First-principles data

Formula  Symmetry  Functional  Remark  top zone-centre optical mode [1/cm]
CaRuPb$_{2}$O$_{6}$  R$\bar{3}$, No. 148  SevenNet-l3i5 (machine-learned potential)  without LO-TO splitting  623